First-principles data

ThHf2N4 [Cmcm]
functional: r2SCAN meta-GGA
shear modulus: 129 GPa
Young's modulus: 325 GPa

Na2Zr3As3S2 [I4/mmm, no. 139]
functional: r²SCAN+rVV10
shear modulus: 45 GPa
Young's modulus: 112 GPa

KBaScMoO6 [P42/mmc]
functional: r2SCAN meta-GGA
shear modulus: 98 GPa
Young's modulus: 244 GPa

Pd8InB [P3m1, no. 156]
functional: GGA-PBEsol
shear modulus: 56 GPa
Young's modulus: 152 GPa